First-principles data

1. Si(100)-(2×1), with one NH2 and one H on each dimer, and every NH2 on the same side of the row, band of the bend of NH bonded to Hf and Si (mixed with the N-C stretch of CH3 bonded to N; 2 modes per cell) at the reacting site after the step N-H* + Hf(NEtMe)4 → N-Hf(NEtMe)3* + HNEtMe, 1.2 nm² cell: r²SCAN+rVV10 (remark: the product may have lower forms) fraction of the band's vibrational character from the assigned motion 36 %
2. a-SiO₂ (4.1 OH/nm²), band of the bend of OH bonded to Si (the lower in wavenumber of 2 such; 2 modes per cell) at the reacting site after the step O-H* + SiMe3(NEt2) → O-SiMe2(NEt2)* + CH4, lateral cell size 1.5 nm²: r²SCAN+rVV10 (remark: one small patch, and a learned potential made the glass; the product may have lower forms) fraction of the band's vibrational character from the assigned motion 50 %
3. θ_O = 0.5 ML on Mo(110), threefold hollow sites, (2×1), band of the twist of NH2 bonded to Mo and N (mixed with the rock of NH2 bonded to Mo and N; one mode per cell) at the reacting site after the step N2H4 → NHNH2* + H* (N2H4 dissociates at a bond to H), lateral cell size 1.1 nm²: r²SCAN+rVV10 (remark: the product may have lower forms) fraction of the band's vibrational character from the assigned motion 71 %
4. hydroxylated α-Al2O3(0001), with 15.3 bridging OH per nm², band of the Hf-O stretch of O bonded to C and Hf (one mode per cell) at the reacting site after the step O-H* + Hf(MeCp)2Me(OMe) → O-Hf(MeCp)2(OMe)* + CH4, 1.4 nm² cell: r²SCAN+rVV10 (remark: the product may have lower forms; less sure, as it couples to atoms that were held) fraction of the band's vibrational character from the assigned motion 58 %